Relaxed structures from a DFT study of these cases:
- an In dangling bond (backed by two P and one O) with Ge in place of the In near the interface of Al2O3 on In-terminated InP(001)
- an In dangling bond (backed by two P and one O) near the interface of Al2O3 on In-terminated InP(001)

They can include metastable forms and reference structures, such as a clean host or a free molecule. Learned potentials proposed many of the starting structures, and made any amorphous part.

A periodic cell (Al58GeHIn55O98P48, charge +1, net moment 1 μB), relaxed in r2SCAN:
261
Lattice="11.8136 0 0 0 11.8136 0 0.3338 0.4991 31.6408" pbc="T T T"
In 6.442 5.723 -0.001
In 0.492 0.145 0.069
O 7.892 10.869 0.104
In 8.974 3.067 0.154
In 2.745 3.321 0.225
In 11.496 6.301 0.164
In 6.058 0.046 0.425
In 8.912 9.238 0.905
In 2.917 9.093 0.991
P 4.51 4.761 1.542
P 7.4 1.785 1.699
P 10.278 4.655 1.697
P 1.531 1.721 1.817
P 1.346 7.411 1.841
P 7.3 7.494 1.76
P 10.636 10.787 1.857
P 4.537 10.641 2.029
In 5.882 3.28 3.14
In 8.953 0.311 3.198
In 11.805 3.198 3.187
In 3.053 6.074 3.214
In 8.831 6.097 3.249
In 11.846 9.111 3.309
In 2.96 0.33 3.381
In 5.957 8.99 3.365
P 4.53 1.777 4.737
P 1.536 4.618 4.682
P 7.37 4.639 4.739
P 10.35 7.581 4.71
P 7.491 10.569 4.677
P 10.353 1.773 4.753
P 4.409 7.579 4.786
P 1.54 10.556 4.792
In 5.987 0.22 6.163
In 11.826 0.24 6.193
In 2.991 3.179 6.211
In 8.866 3.199 6.234
In 5.932 6.118 6.231
In 11.877 6.119 6.155
In 8.913 9.084 6.194
In 2.985 9.089 6.275
P 1.516 1.694 7.679
P 7.419 1.684 7.706
P 4.458 4.64 7.706
P 10.395 4.669 7.671
P 1.494 7.587 7.702
P 7.424 7.618 7.677
P 4.5 10.58 7.684
P 10.374 10.556 7.686
In 11.852 3.171 9.148
In 8.928 6.153 9.137
In 2.991 0.218 9.152
In 8.902 0.206 9.17
In 5.932 3.161 9.171
In 2.981 6.11 9.162
In 5.947 9.082 9.158
In 11.825 9.066 9.167
P 10.393 1.685 10.637
P 7.455 4.657 10.597
P 4.481 7.569 10.626
P 1.496 10.551 10.627
P 4.445 1.694 10.659
P 1.502 4.649 10.654
P 10.376 7.592 10.689
P 7.426 10.536 10.653
In 2.946 9.017 12.044
In 5.955 0.223 12.098
In 11.842 0.196 12.133
In 2.956 3.165 12.129
In 8.93 3.199 12.075
In 6.006 6.122 12.089
In 11.859 6.101 12.163
In 8.874 9.057 12.152
P 7.452 1.738 13.536
P 4.442 10.484 13.472
P 1.444 1.732 13.634
P 4.546 4.611 13.55
P 1.502 7.616 13.641
P 10.323 10.562 13.621
P 10.379 4.615 13.652
P 7.444 7.54 13.671
In 2.978 11.965 14.895
In 3.091 6.114 14.953
In 5.94 9.122 15.001
In 8.873 0.305 15.077
In 5.975 3.127 15.069
In 11.654 8.959 15.105
In 11.655 3.046 15.218
In 8.988 6.098 15.191
P 4.711 1.314 16.372
P 1.774 4.411 16.358
P 1.345 10.658 16.369
P 4.571 7.539 16.533
P 7.3 10.696 16.473
P 7.522 4.444 16.72
P 10.35 1.508 16.826
P 10.517 7.403 16.763
In 2.893 9.089 17.549
In 3.133 2.675 17.631
In 8.884 9.094 17.559
In 6.411 6.399 17.943
Ge 8.804 2.748 18.09
In 1.528 5.727 18.378
O 1.435 7.776 18.388
In 6.054 12.061 18.389
O 7.332 8.09 18.618
In 1.024 11.727 18.662
O 1.563 1.927 18.849
O 7.809 1.499 19.04
O 4.396 3.348 19.134
O 2.685 10.389 19.212
O 8.562 10.284 19.375
O 4.368 0.722 19.733
O 3.281 5.98 19.677
O 5.599 10.232 19.788
O 0.708 4.598 19.942
Al 0.822 8.355 19.892
Al 7.114 9.3 19.904
O 11.143 9.25 19.949
Al 4.577 4.827 19.992
O 5.997 5.876 19.953
Al 1.111 2.882 20.261
Al 10.027 10.714 20.344
Al 3.985 10.892 20.318
O 11.613 11.669 20.305
Al 4.391 2.255 20.735
Al 7.956 1.478 20.927
O 11.795 7.088 20.858
O 11.377 2.483 20.985
O 2.248 8.381 20.997
O 6.259 2.229 21.063
O 2.587 2.939 21.238
Al 3.058 6.858 21.192
O 9.507 0.517 21.293
Al 0.415 5.518 21.423
O 7.107 8.272 21.392
Al 6.173 6.741 21.532
O 8.52 3.121 21.643
O 4.729 4.038 21.574
Al 10.794 8.444 21.635
O 9.456 9.706 21.724
Al 11.342 0.832 21.864
O 3.17 10.68 21.965
Al 10.234 3.284 22.121
Al 6.681 3.703 22.107
O 2.093 5.665 22.126
O 4.516 6.931 22.119
O 7.274 11.976 22.075
O 4.268 1.183 22.317
O 10.848 4.939 22.367
O 6.883 5.467 22.541
O 1.225 0.936 22.563
Al 3.031 4.081 22.601
O 0.282 9.168 22.643
Al 2.107 9.311 22.556
O 9.729 7.446 22.657
Al 8.331 8.643 22.738
Al 5.936 1.066 22.803
Al 8.904 11.51 22.991
Al 2.84 12.158 22.999
O 10.783 11.524 23.264
O 10.945 2.314 23.42
O 6.465 2.683 23.536
Al 10.159 6.059 23.647
O 1.55 3.759 23.748
O 2.805 8.113 23.716
O 4.102 4.757 23.872
O 8.426 10.034 23.922
Al 1.018 2.062 23.975
Al 3.741 6.571 24.005
Al 11.747 10.295 24.007
O 8.759 1.15 24.108
O 7.514 7.736 24.054
O 1.766 10.373 24.21
Al 7.14 6.041 24.259
O 8.856 5.216 24.436
O 2.764 1.274 24.533
O 6.103 0.44 24.559
O 11.65 6.389 24.564
Al 7.268 1.757 24.791
Al 1.107 5.128 24.872
O 5.249 6.86 24.859
Al 10.229 1.639 25.074
Al 2.351 8.983 25.208
Al 8.099 8.978 25.336
O 12.02 1.43 25.403
Al 4.98 4.547 25.392
O 6.715 4.767 25.411
O 2.545 5.983 25.369
O 10.942 9.59 25.399
O 6.298 9.584 25.604
O 9.39 7.611 25.753
O 10.155 3.334 25.946
Al 8.456 4.144 25.892
Al 11.307 7.795 25.872
Al 6.03 11.263 26.045
Al 3.646 1.405 26.073
O 4.571 2.962 26.126
Al 5.358 8.177 26.066
O 7.762 2.516 26.238
O 1.194 8.335 26.345
O 3.674 8.758 26.323
O 0.991 4.291 26.442
O 9.67 0.479 26.458
O 4.514 11.816 26.727
O 8.543 9.742 26.922
Al 10.215 10.541 26.891
Al 0.704 0.987 27
O 4.45 5.327 26.997
Al 11.354 3.604 27.234
Al 2.575 5.092 27.15
O 11.057 6.548 27.182
Al 9.29 6.659 27.239
O 6.541 7.457 27.229
O 12.014 11.185 27.23
O 2.344 1.45 27.307
O 8.616 5.058 27.43
O 6.886 12.105 27.39
Al 8.379 1.297 27.58
Al 2.555 8.104 27.722
Al 4.778 3.645 27.893
O 11.484 2.007 28.031
O 1.887 6.443 28.09
Al 5.529 6.331 28.252
Al 7.63 8.869 28.277
O 3.036 3.8 28.367
O 10.78 9.431 28.411
O 4.13 7.562 28.494
Al 5.353 12.164 28.534
O 4.85 2.071 28.613
O 6.132 4.629 28.62
Al 12.049 6.148 28.552
O 6.059 9.69 28.626
O 8.549 2.685 28.745
O 8.814 7.482 28.666
O 11.64 4.443 28.81
O 1.968 9.535 28.829
Al 0.374 10.378 28.768
Al 3.032 1.924 28.946
Al 7.861 4.262 28.904
O 9.188 12.124 29.008
O 3.656 11.947 29.331
Al 10.623 1.241 29.414
Al 5.135 8.557 29.56
Al 9.992 8.408 29.684
O 11.448 7.125 29.803
O 8.453 9.552 29.777
O 6.08 7.091 29.914
O 11.762 11.727 29.887
Al 2.988 10.504 29.961
Al 8.028 11.223 29.994
O 6.427 12.037 30.009
O 1.703 2.163 30.137
Al 0.538 3.509 30.173
O 8.101 4.843 30.605
O 10.881 2.501 30.719
O 4.129 9.365 30.701
H 4.25 3.009 30.851
O 1.26 4.757 31.187
O 10.361 8.452 31.435
O 2.078 10.836 31.419

A periodic cell (Al58GeHIn55O98P48), relaxed in HSE06:
261
Lattice="11.8136 0 0 0 11.8136 0 0.3338 0.4991 31.6408" pbc="T T T"
In 6.426 5.714 0.011
In 0.511 0.132 0.073
O 7.872 10.818 0.1
In 8.977 3.065 0.154
In 2.741 3.321 0.24
In 11.48 6.316 0.173
In 6.073 0.025 0.433
In 8.917 9.224 0.911
In 2.932 9.092 0.982
P 4.515 4.745 1.571
P 7.416 1.769 1.706
P 10.286 4.651 1.702
P 1.537 1.711 1.826
P 1.355 7.42 1.846
P 7.314 7.479 1.78
P 10.637 10.772 1.868
P 4.547 10.632 2.042
In 8.966 0.304 3.216
In 11.818 3.197 3.194
In 5.901 3.265 3.154
In 3.056 6.077 3.226
In 8.845 6.089 3.266
In 0.043 9.111 3.326
In 2.973 0.327 3.389
In 5.973 8.987 3.374
P 1.539 4.625 4.694
P 10.359 7.581 4.725
P 7.496 10.57 4.694
P 4.535 1.776 4.751
P 10.366 1.775 4.758
P 7.38 4.636 4.751
P 4.419 7.583 4.791
P 1.549 10.562 4.802
In 5.995 0.226 6.183
In 11.841 0.252 6.206
In 3.001 3.191 6.223
In 8.881 3.201 6.243
In 0.07 6.125 6.179
In 5.941 6.124 6.239
In 8.923 9.088 6.21
In 3.001 9.098 6.282
P 1.525 1.709 7.691
P 7.431 1.696 7.713
P 4.466 4.656 7.714
P 10.395 4.673 7.686
P 1.511 7.602 7.707
P 7.429 7.625 7.686
P 4.508 10.587 7.698
P 10.385 10.569 7.689
In 3.005 0.237 9.169
In 8.916 0.22 9.181
In 5.949 3.182 9.18
In 11.862 3.187 9.168
In 2.997 6.134 9.181
In 8.921 6.156 9.158
In 5.962 9.095 9.179
In 11.848 9.09 9.171
P 10.4 1.698 10.65
P 7.442 4.678 10.63
P 4.494 7.593 10.648
P 1.506 10.578 10.638
P 4.465 1.717 10.658
P 1.51 4.677 10.656
P 10.392 7.609 10.664
P 7.441 10.557 10.662
In 5.98 0.259 12.113
In 2.983 3.203 12.124
In 8.929 3.207 12.094
In 5.987 6.138 12.149
In 2.967 9.059 12.066
In 8.905 9.068 12.141
In 11.856 0.224 12.162
In 11.86 6.136 12.164
P 4.46 10.536 13.481
P 1.478 1.778 13.617
P 7.456 1.765 13.57
P 4.499 4.644 13.602
P 10.39 4.638 13.633
P 1.521 7.635 13.63
P 10.347 10.553 13.626
P 7.496 7.563 13.664
In 3.024 0.239 14.911
In 3.011 6.112 15.045
In 5.975 9.146 14.968
In 8.907 0.302 15.071
In 5.991 3.197 15.108
In 11.771 9.034 15.118
In 11.788 3.182 15.206
In 8.948 6.032 15.202
P 4.633 1.481 16.434
P 1.403 10.745 16.382
P 4.618 7.559 16.453
P 7.277 10.748 16.456
P 1.558 4.689 16.579
P 10.282 1.702 16.718
P 7.53 4.474 16.732
P 10.498 7.444 16.728
In 2.971 9.109 17.44
In 8.812 9.098 17.527
In 3.028 2.922 17.646
In 6.369 6.38 17.949
In 0.26 0.469 18.145
In 6.026 0.333 18.41
Ge 8.879 2.901 18.435
In 0.507 6.159 18.45
O 1.488 7.954 18.357
O 7.296 8.086 18.586
O 1.478 2.028 18.767
O 7.795 1.454 19.088
O 4.399 3.309 19.149
O 2.691 10.125 19.299
O 8.613 10.221 19.34
O 4.323 0.665 19.74
O 3.309 5.961 19.678
Al 1.308 9.001 19.741
O 5.63 10.24 19.794
O 0.63 4.58 19.898
Al 7.125 9.275 19.9
Al 4.545 4.811 19.995
O 6.016 5.816 19.953
O 11.418 9.34 20.001
O 11.501 11.783 20.072
Al 1.085 2.91 20.229
Al 10.083 10.636 20.314
Al 3.974 10.831 20.313
O 11.695 6.932 20.617
Al 4.355 2.22 20.726
Al 7.938 1.421 20.951
O 11.373 2.456 21.001
O 6.233 2.172 21.088
Al 3.029 6.786 21.149
O 2.236 8.317 21.096
O 2.558 2.921 21.217
O 9.489 0.44 21.316
Al 0.388 5.482 21.387
O 7.119 8.215 21.369
Al 6.151 6.7 21.523
Al 10.941 8.325 21.493
O 4.717 3.991 21.578
O 9.534 9.524 21.589
O 8.508 3.059 21.673
Al 11.34 0.779 21.775
O 3.156 10.639 21.977
Al 10.227 3.241 22.14
Al 6.644 3.665 22.104
O 2.051 5.625 22.131
O 4.491 6.883 22.129
O 7.27 11.954 22.121
O 4.247 1.159 22.322
O 10.872 4.876 22.399
O 1.204 0.892 22.536
O 6.873 5.426 22.536
Al 3.015 4.057 22.586
O 9.826 7.373 22.625
Al 2.128 9.246 22.62
Al 8.432 8.551 22.665
O 0.309 9.037 22.676
Al 5.918 1.053 22.801
Al 8.917 11.505 22.994
Al 2.822 12.128 22.978
O 10.812 11.444 23.178
O 10.931 2.289 23.452
O 6.464 2.654 23.544
Al 10.192 6.013 23.649
O 1.565 3.703 23.761
O 2.85 8.087 23.776
O 8.499 9.968 23.838
Al 0.983 2.019 23.949
O 4.099 4.732 23.862
Al 3.774 6.546 23.967
O 7.564 7.694 24.013
Al 11.733 10.207 23.966
O 8.781 1.096 24.145
Al 7.171 6.004 24.236
O 1.748 10.313 24.223
O 8.872 5.186 24.444
O 2.747 1.212 24.529
O 6.105 0.421 24.573
O 11.665 6.343 24.596
Al 7.28 1.726 24.78
Al 1.131 5.087 24.861
O 5.268 6.831 24.857
Al 10.23 1.64 25.109
Al 2.36 8.954 25.239
Al 8.133 8.951 25.277
O 12.016 1.414 25.41
Al 4.977 4.555 25.386
O 6.719 4.75 25.405
O 2.567 5.936 25.376
O 10.957 9.562 25.406
O 6.322 9.566 25.582
O 9.405 7.584 25.747
Al 8.452 4.129 25.901
Al 11.321 7.758 25.87
O 10.155 3.321 25.983
Al 5.371 8.16 26.047
Al 3.646 1.392 26.054
O 4.556 2.964 26.125
Al 6.043 11.244 26.054
O 7.775 2.49 26.224
O 0.994 4.278 26.447
O 1.205 8.306 26.372
O 3.69 8.741 26.352
O 9.686 0.468 26.493
O 4.534 11.821 26.734
O 8.555 9.723 26.88
Al 10.232 10.519 26.878
Al 0.711 0.973 26.996
O 4.456 5.322 27.008
Al 2.575 5.082 27.137
Al 11.372 3.592 27.244
O 11.056 6.539 27.202
Al 9.292 6.647 27.234
O 6.524 7.455 27.244
O 12.023 11.174 27.24
O 2.351 1.432 27.3
O 8.6 5.055 27.437
O 6.898 12.087 27.407
Al 8.384 1.295 27.59
Al 2.564 8.083 27.739
Al 4.77 3.643 27.886
O 11.505 1.996 28.045
O 1.893 6.424 28.102
Al 7.634 8.866 28.241
Al 5.517 6.326 28.263
O 3.031 3.789 28.359
O 10.786 9.429 28.415
O 4.122 7.546 28.532
Al 5.356 12.173 28.531
O 4.849 2.076 28.622
O 6.117 4.629 28.637
Al 12.055 6.136 28.56
O 6.069 9.682 28.626
O 8.513 2.689 28.742
O 8.813 7.48 28.654
O 11.651 4.431 28.82
O 1.973 9.527 28.844
Al 0.381 10.369 28.771
Al 3.031 1.921 28.931
Al 7.843 4.262 28.91
O 9.186 12.146 29.045
O 3.662 11.944 29.324
Al 10.644 1.225 29.421
Al 5.147 8.552 29.56
Al 9.985 8.407 29.669
O 8.458 9.554 29.74
O 11.452 7.111 29.815
O 6.077 7.083 29.937
O 11.773 11.711 29.903
Al 3.002 10.502 29.957
Al 8.016 11.213 29.984
O 6.42 12.036 30.022
O 1.71 2.145 30.138
Al 0.549 3.493 30.177
O 8.084 4.828 30.625
O 10.88 2.497 30.721
O 4.145 9.369 30.702
H 4.247 3.045 30.852
O 1.264 4.729 31.205
O 10.346 8.448 31.422
O 2.105 10.84 31.422
